Benchmark for cotunnite HfO2 (Pnma)

Bulk modulus. In the lab it is 340 GPa (PbCl2 type). Calculations give 251 GPa with r2SCAN.